compound  space group  system  method  remark  result  measured
InSe  Pnnm  -  derived from HSE06, and from the study of doping limits (r²SCAN+rVV10, against HSE06's band edges)  -  energy span from the hole-doping limit to the electron-doping limit 1.81 eV  -
Li4CuAgGe2  R-3m  -  r²SCAN+rVV10  -  V/N 14.0 Å³ per atom  -
triclinic ordered CaZr0.5Ti0.5GeO5  #2  -  r2SCAN  -  V/N 12.7 Å³ per atom  -
tetragonal Ba3Nb2O7  #139  -  HSE06  -  magnetization M 0.03 μ_B/atom  -
monoclinic Hf2Zr3N4  #12  neutral N-site vacancy, N-rich regime  r2SCAN  -  formation enthalpy 3.65 eV  -
rhombohedral V48N30F  #148  nonmagnetic calculation  r2SCAN  -  V/N 9.8 Å³ per atom  -
HfSe3  P21/m  -  r²SCAN+rVV10  -  layer exfoliation energy 21.0 meV/Å²; single-layer E_vac − E_VBM (E_vac − EF for a metal) 5.602 eV; net sheet magnetisation of a free-standing layer 0 μB per nm²; calculated difference between the minimum direct gap and the fundamental band gap of the freestanding monolayer 0.31 eV; calculated ΔEg (free-standing 1L − bulk) 0.22 eV  -
trigonal MgBe4Te5  #156  -  r²SCAN+rVV10  -  modulus of rigidity 31 GPa; Young's modulus of elasticity 77 GPa  -
Nb3B2  P4/mbm  (211) surface  r2SCAN  -  surface formation energy 3.12 J/m2  -
delafossite CuGaO2  R-3m  neutral O vacancy, O-rich  r2SCAN  -  formation enthalpy 5.00 eV  -
tetragonal Ag2CdSiS4  #121  -  HSE06+D3  -  formation enthalpy -0.54 eV atom⁻¹  -
triclinic Na4CrO4  #2  -  r2SCAN  -  incompressibility 60 GPa  -
AgCd2GaS4  I-42m  -  HSE06  -  calculated minimum direct energy gap 2.13 eV  AgCd2GaS4 (orthorhombic, Pmn21): optical gap = 2.15 eV (300 K)
monoclinic Cu2ZnSiSe3S  #8  -  an optimally tuned hybrid (PBE-based)  -  tuned fraction of short-range exact exchange 26.8 %; Wannier function spread (tuning orbital) 0.75 Å²  -
trigonal BaCoO2  #152  -  HSE06  -  calculated minimum direct energy gap 2.57 eV  -
Mn5Ge3  P63/mcm  (0001) surface  RPBE  on (0001), next to Mn  RPBE activation energy for H2O dissociation from the gas phase 0.22 eV; RPBE activation energy for H2O* dissociation 0.78 eV; ETS for H2O dissociation in RPBE 0.22 eV; RPBE dissociative adsorption energy of H2O (adjacent fragments) -1.34 eV  -